First-principles data

Formula	Symmetry	System	Theory	Grain-interior phonon thermal conductivity parallel to a at 100 nm grain size [W/(m K)]	Single-grain lattice thermal conductivity κl (b axis, 100 nm grain) [W/(m K)]	κL along c in a single 100 nm grain [W/(m K)]
YMgCrS₄	No. 74	absolute temperature 600 K	r2SCAN	2.8	3.0	2.2
CaGa₂As₂	No. 166	absolute temperature 300 K	r2SCAN	5.9	5.9	4.5